With DD-r2SCAN, we obtain for a vacancy of Ga in zinc-blende GaP (space group F-43m) (in its lowest form at each charge) (remark: not checked against measurements) a principal value of the isotropic elastic dipole tensor, P, for q = -3 and EF = E_VBM (positive = expansive) of -6.2 eV. With DD-r2SCAN, we obtain for interstitial Li in diamond-cubic Ge (space group Fd-3m) (in its lowest form at each charge) a principal value of the isotropic elastic dipole tensor, P, for q = +1 and EF = E_VBM (positive = expansive) of 4.1 eV. Calculations on Fe on Ni's site in NiSi2 (space group Fm-3m) with DFT (r2SCAN) (remark: not checked against measurements) yield a diagonal component of the isotropic elastic dipole tensor, P11 = P22 = P33 (positive for lattice expansion) of -5.3 eV. Calculations on manganese on a lattice site (Mn_Nb) in Nb with RPBE (remark: the same calculation in PBEsol missed its lab check) yield a diagonal component of the isotropic elastic dipole tensor, P11 = P22 = P33 (positive for lattice expansion) of -7.8 eV. Calculations on the nitrogen interstitial (N_i) in Al (in the lowest-energy configuration along its migration path) with RPBE (remark: the same calculation in PBEsol missed its lab check) yield a diagonal component of the isotropic elastic dipole tensor, P11 = P22 = P33 (positive for lattice expansion) of 5.1 eV. With DFT (r2SCAN), we obtain for interstitial Zn in zinc-blende SiGe (space group F-43m) (an ordered alloy, in the lowest form on its migration path) (remark: not checked against measurements) an elastic dipole P at charge 0, with Pij = P δij (positive for expansion of the host) of 7.0 eV. With DFT (PBEsol), we obtain for a titanium dopant on an aluminum site (Ti_Al) in B2 NiAl (remark: not checked against measurements) a diagonal component of the isotropic elastic dipole tensor, P11 = P22 = P33 (positive for lattice expansion) of 3.2 eV. With DD-r2SCAN, we obtain for a manganese dopant on a magnesium site (Mn_Mg) in MgO (lowest-energy structure taken separately for each charge) (remark: the supercell may bias an open shell's anisotropy; not checked against measurements) a principal value of the isotropic elastic dipole tensor, P, for q = +2 and EF = E_VBM (positive = expansive) of 0.2 eV. With DFT (r2SCAN), we obtain for interstitial Ru in zinc-blende GaAs (space group F-43m) (in its lowest form at each charge) a principal value of the isotropic elastic dipole tensor, P, for q = +2 and EF = E_VBM (positive = expansive) of 3.5 eV. Calculations on a silicon dopant on a titanium site (Si_Ti) in rock-salt TiC (space group #225) with RPBE (remark: not checked against measurements) yield a diagonal component of the isotropic elastic dipole tensor, P11 = P22 = P33 (positive for lattice expansion) of -4.6 eV. Calculations on the oxygen interstitial (O_i) in Au (in the lowest-energy configuration along its migration path) with RPBE (remark: the same calculation in PBEsol missed its lab check) yield a diagonal component of the isotropic elastic dipole tensor, P11 = P22 = P33 (positive for lattice expansion) of 12.0 eV. Calculations on Cd on Si's site in diamond cubic Si (space group Fd-3m) (in its lowest form at each charge) with DD-r2SCAN yield a principal value of the isotropic elastic dipole tensor, P, for q = -2 and EF = E_VBM (positive = expansive) of 5.8 eV. Calculations on niobium on a lattice site (Nb_Ta) in α-Ta with DFT (r2SCAN) (remark: the same calculation in PBEsol missed its lab check) yield a diagonal component of the isotropic elastic dipole tensor, P11 = P22 = P33 (positive for lattice expansion) of -0.1 eV. Calculations on a vacancy of Ag in Ag (space group Fm-3m) with DFT (r2SCAN) (remark: the same calculation in PBEsol missed its lab check) yield a diagonal component of the isotropic elastic dipole tensor, P11 = P22 = P33 (positive for lattice expansion) of -3.6 eV. With RPBE, we obtain for silicon on a lattice site (Si_Co) in face-centered cubic Co (remark: this method missed its lab check) a diagonal component of the isotropic elastic dipole tensor, P11 = P22 = P33 (positive for lattice expansion) of -1.0 eV. Calculations on the copper interstitial (Cu_i) in AlAs (in the lowest-energy configuration along its migration path) with hybrid DFT (HSE06) (remark: not checked against measurements) yield a principal value of the isotropic elastic dipole tensor, P, for q = +1 and EF = E_VBM (positive = expansive) of 3.0 eV. With RPBE, we obtain for a palladium dopant on a cobalt site (Pd_Co) in CaF2-type CoSi2 (remark: not checked against measurements) a diagonal component of the isotropic elastic dipole tensor, P11 = P22 = P33 (positive for lattice expansion) of 9.2 eV. With DFT (r2SCAN), we obtain for a silver dopant on a titanium site (Ag_Ti) in TiN (remark: not checked against measurements) a diagonal component of the isotropic elastic dipole tensor, P11 = P22 = P33 (positive for lattice expansion) of 11.3 eV. Calculations on a vanadium dopant on a tantalum site in B1 TaC with DFT (PBEsol) (remark: not checked against measurements) yield a diagonal component of the isotropic elastic dipole tensor, P11 = P22 = P33 (positive for lattice expansion) of -7.4 eV. With DFT (r2SCAN), we obtain for the palladium interstitial (Pd_i) in 3C-SiC (space group #216) (in the lowest-energy configuration along its migration path) (remark: a rival form or path lies close; not checked against measurements) an elastic dipole P at charge 0, with Pij = P δij (positive for expansion of the host) of 25.4 eV. With hybrid DFT (HSE06), we obtain for a manganese dopant on a boron site (Mn_B) in c-BN (lowest-energy structure taken separately for each charge) (remark: not checked against measurements) a principal value of the isotropic elastic dipole tensor, P, for q = -1 and EF = E_VBM (positive = expansive) of 29.5 eV. Calculations on beryllium on a lattice site (Be_Mo) in Mo with DFT (PBEsol) (remark: this method missed its lab check) yield a diagonal component of the isotropic elastic dipole tensor, P11 = P22 = P33 (positive for lattice expansion) of -8.5 eV. With DFT (r2SCAN), we obtain for Ag on Rh's site in Rh (space group Fm-3m) (remark: the same calculation in PBEsol missed its lab check) a diagonal component of the isotropic elastic dipole tensor, P11 = P22 = P33 (positive for lattice expansion) of 5.5 eV. Calculations on an indium vacancy (V_In) in InP (lowest-energy structure taken separately for each charge) with DD-r2SCAN yield a principal value of the isotropic elastic dipole tensor, P, for q = -3 and EF = E_VBM (positive = expansive) of -8.5 eV.